Computed values

| formula | functional | remark | result |
|---|---|---|---|
| cubic AlP(110) with a trigonal Nd2O2Se(01-11) overlayer | r²SCAN+rVV10 with HSE06 band edges | 4f levels left out | ΔEv (Nd2O2Se relative to AlP) -0.37 eV; ΔEc (Nd2O2Se relative to AlP) 0.35 eV |
| orthorhombic V2MoO8(010) with a rhombohedral Al2O3(0001) overlayer | r²SCAN+rVV10 with HSE06 band edges | - | ΔEv (Al2O3 relative to V2MoO8) 0.66 eV; ΔEc (Al2O3 relative to V2MoO8) 6.91 eV |
| R-3m CaCN2(11-20) on P21/c Ba2Bi2O5(100) | r²SCAN+rVV10 with HSE06 band edges | - | ΔEv (CaCN2 relative to Ba2Bi2O5) 0.17 eV; ΔEc (CaCN2 relative to Ba2Bi2O5) 2.29 eV |
| tetragonal Si3Ge(112) [diamond structure (110)] with a cubic AlP(110) overlayer, fit 2 | r²SCAN+rVV10 | this method missed its lab check | ΔEv (AlP relative to Si3Ge) -1.23 eV; ΔEc (AlP relative to Si3Ge) 0.19 eV |